First-principles data

## Al5W (space group P6_322, #182), Mg_W center, 1 of 8 replaced
r2SCAN results
DOS within ~0.4 eV of EF: 0.253 states/eV per atom